DFT results

r2SCAN+rVV10 run on short-circuited Mo(110)/ZrO2(001)/Mo(110) capacitor with a polar Pca2_1 film, 8 cation planes thick, bcc Mo strained to fit the film, abrupt single-domain model, polarization counted from cubic fluorite, with 1/2 N added for each outermost cation at its top interface, polarized away from the top interface (remark: not checked against measurements) finished: polarisation along the film normal at mid-thickness as a proportion of its bulk value = 96 %